First-principles data

Within r²SCAN+rVV10, TlCuSbBr6 in C2 is found to have a formation energy of -0.60 eV/atom.
Within HSE06, tetragonal europium(III) vanadate in I41/amd, no. 141 is found to have a calculated least direct gap of 3.43 eV.
CH4N6 in P21/c was studied in HSE06, where its calculated band gap equals 5.39 eV.
Fe2Sc6Si in Immm, no. 71 was studied in r2SCAN, where its nearest neighbours (Fe–Fe) equals 2.14 Å, its nearest neighbours (Sc–Fe) equals 2.60 Å and its nearest neighbours (Sc–Si) equals 2.84 Å.
BrFeO2Sr in C2/m, no. 12 was studied in r²SCAN+U, where its electron mass (along a) equals 24 m_e and its electron mass (along b) equals 27 m_e.
CuRbSe4Sm2 in Cmcm, no. 63 was studied in r²SCAN+rVV10, where its electrons per atom (filled shells, Rb 4p) equals 6.0, its band centre from the valence band top (filled shells, Rb 4p) equals -10.77 eV, its electrons per atom (filled shells, Sm 5d) equals 1.9, its electrons per atom (filled shells, Cu 3d) equals 9.8, its band centre from the valence band top (filled shells, Cu 3d) equals -1.79 eV and its electrons per atom (filled shells, Se 4p) equals 4.8.
CsCuAmS3 in Cmcm was studied in r²SCAN+rVV10, where its mean Bader basin volume (Cs) equals 35.9 Å³, its mean Bader basin volume (Cu) equals 13.3 Å³, its mean Bader basin volume (Am) equals 18.6 Å³ and its mean Bader basin volume (S) equals 29.3 Å³.
Within r²SCAN+U shifted to the HSE06 gap, Ba6Co5O24Si6Zn in P1, no. 1 is found to have a refractive index at 589 nm (along a) of 1.75, a refractive index at 589 nm (nearly perpendicular to the ab plane) of 1.76 and a refractive index at 589 nm (at 9° from b) of 1.76.
AgMg2Ni2Zn5 in P4/mbm, no. 127 was studied in r2SCAN, where its states at the Fermi level equals 0.38 per eV per atom.
Within r2SCAN, CsH2Pd in Cmcm, no. 63 is found to have a permittivity at 633 nm (ε1) of 3.4 and a permittivity at 633 nm (ε2) of 0.93.
Within r²SCAN with spin–orbit coupling, CuFe2Pt4Rh in P4mm, no. 99 is found to have a magnetic anisotropy constant of 6.52 MJ/m³, a magnetic anisotropy energy of 2.3 meV per magnetic atom, a magnetic anisotropy field of 18 T, a magnetic hardness parameter of 3.08, a bound on the energy product of 172 kJ/m³ and a spin magnetisation of 0.93 T.
C26H22CuN8O12 in P-1, no. 2 was studied in r²SCAN+rVV10, where its volume equals 9.6 Å³/atom.
Within r2SCAN, Fr2RbGaF6 in Fm-3m is found to have an electrons per atom (filled shells, Rb 4p) of 6.0, a band centre from the valence band top (filled shells, Rb 4p) of -6.97 eV, an electrons per atom (filled shells, Ga 4s) of 0.4, a band centre from the valence band top (filled shells, Ga 4s) of -4.06 eV, an electrons per atom (filled shells, Ga 4p) of 0.6 and a band centre from the valence band top (filled shells, Ga 4p) of -2.43 eV.
Pt12SnY3 in P4/mmm, no. 123 was studied in r2SCAN, where its states at the Fermi level per eV per atom of its element (Y 4d) equals 0.18, its states at the Fermi level per eV per atom of its element (Pt 5d) equals 0.66, its states at the Fermi level per eV per atom of its element (Sn 5s) equals 0.031 and its states at the Fermi level per eV per atom of its element (Sn 5p) equals 0.22.
Within r²SCAN+rVV10, AgAmFr2I6 in Fm-3m, no. 225 is found to have a volume of 44.0 Å³/atom.
InKMo2O8 in Pnma, no. 62 was studied in r²SCAN with spin–orbit coupling, where its valence spin splitting equals 0.00 meV, its valence spin splitting coefficient α equals 0.00 eV Å, its conduction spin splitting equals 0.00 meV and its conduction spin splitting coefficient α equals 0.00 eV Å.
Within r2SCAN, RbKTeF6 in P3 is found to have a mean Bader basin volume (Rb) of 26.3 Å³, a mean Bader basin volume (K) of 19.3 Å³, a mean Bader basin volume (Te) of 13.8 Å³ and a mean Bader basin volume (F) of 15.3 Å³.
IrLa2NaO6 in P21/c, no. 14 was studied in r2SCAN, where its electron mass (at 18° from c) equals 8.1 m_e and its electron mass (at 18° from the normal to the bc plane) equals 12 m_e.
IrRhW in P21/m, no. 11 was studied in r2SCAN, where its interband ε2 (0.5 eV) equals 68, its interband ε2 (0.75 eV) equals 54, its interband ε2 (1 eV) equals 49, its interband ε2 (1.25 eV) equals 46, its interband ε2 (1.5 eV) equals 36 and its interband ε2 (2 eV) equals 35.
C12H6Br2Cu2FeN8 in C2/c, no. 15 was studied in r²SCAN+rVV10, where its field gradient Vzz (Br) equals 78.8 ×10²¹ V/m², its field gradient's asymmetry (Br) equals 0.14, its quadrupole coupling size (Br) equals 588 MHz and its highest NQR line (Br) equals 295 MHz.
Ni3S4V in P-43m, no. 215 was studied in r2SCAN, where its unscreened plasma energy of free electrons equals 1.27 eV, its lowest plasmon equals 20.24 eV, its sunlight absorbed by an opaque piece equals 64 %, its daylight through a 10 nm film equals 37 % and its mean interband ε2 from 800 to 2500 nm equals 12.
Ga3Mg3PdSi2 in P-62m, no. 189 was studied in r2SCAN, where its formation energy equals -0.26 eV/atom.
Within r²SCAN with spin–orbit coupling, In2Se2SrTe2 in Cccm, no. 66 is found to have a valence spin splitting of 0.00 meV, a valence spin splitting coefficient α of 0.00 eV Å, a conduction spin splitting of 0.00 meV and a conduction spin splitting coefficient α of 0.00 eV Å.
As2Ca5Ge2 in Cmce, no. 64 was studied in r²SCAN+rVV10, where its quadrupole coupling size (As) equals 11.1 MHz and its highest NQR line (As) equals 5.81 MHz.